Calculated properties

* Al$_6$CoSi$_2$ (space group P31m, #157): PBEsol+DMFT long-time d-shell moment in the paramagnet (maximum over sites) 0.039 μ_B, maximum equal-time d-shell moment 1.300 μ_B
* Mn2Fe4Ni (space group Imm2): PBEsol+DMFT long-time d-shell moment in the paramagnet (maximum over sites) 3.314 μ_B, maximum equal-time d-shell moment 3.534 μ_B
* Mo$_5$CrTa$_4$C$_4$N$_6$ (space group Cm, #8), middle pair: PBEsol+DMFT long-time d-shell moment in the paramagnet (maximum over sites) 1.789 μ_B, maximum equal-time d-shell moment 2.497 μ_B
* AlAg$_2$Ti (space group P4/mmm, #123): PBEsol+DMFT long-time d-shell moment in the paramagnet (maximum over sites) 0.629 μ_B, maximum equal-time d-shell moment 1.766 μ_B, quasiparticle mass renormalisation 1.555